Calculated properties

a-InGaZnO4 (cooling rate 3 K/ps), O atom (bonded to 3 In; 3.94 Å from the defect) at interstitial H (charge -1; as H on metal; nearest metals In at 1.8 Å, Ga at 2.7 Å, Zn at 2.9 Å, Ga at 2.9 Å and In at 2.9 Å)
functional: LAK on r2SCAN geometries
remark: such values missed their lab check; a learned potential made the glass; usually not the lowest form at this charge; includes a lasting rearrangement of the glass
¹⁷O quadrupolar coupling constant C_Q: 4.90 MHz

β-Si3N4(0001) with 6.0 OH and 6.0 NH per nm², reaction O-H* + Mo(cht)(CO)3 → O-Mo(CO)3(cht·H)* (Mo(cht)(CO)3 = tricarbonyl(cycloheptatriene)molybdenum), 1.50 nm² cell, gas at 10 Pa
functional: transition-state theory on r2SCAN+rVV10
remark: this method missed its lab check on sticking probabilities; the slab has a lower form; with estimated vibrations
Arrhenius parameter E_a for the rate constant from the adsorbed state at 250 °C: 1.17 eV
log10 of the attempt frequency for reaction from the adsorbed state in s⁻¹ at 250 °C: 11.6
log k (base 10, k in s⁻¹) for the surface reaction from the adsorbed state at 250 °C: 0.4
log10 of the back-reaction rate constant in s⁻¹ at 250 °C: 3.5
log10 of the gross forward rate per site in s⁻¹ at 250 °C, not corrected for the reverse reaction: -6.7

transition state of the gas-phase ligand exchange Mo(CH2CHCH2)Cp(CO)2 + BH3 → MoHCp(CO)2 + BH2CH2CHCH2, singlet channel, step 1 out of 2
functional: ωB97X-D3(BJ)
B–C distance (bond formed in the reaction): 1.82 Å
Mayer bond order of the new B–C bond made by the reaction: 0.63

monoclinic HfO2 in P21/c, interstitial Ti, net spin 0 μB at charge 0 and 1 μB at charge -1
functional: HISS
remark: the spin is unsure; a lower electronic state was found; such values missed their lab check
vertical photoionization energy for electron emission from charge state -1: 1.58 eV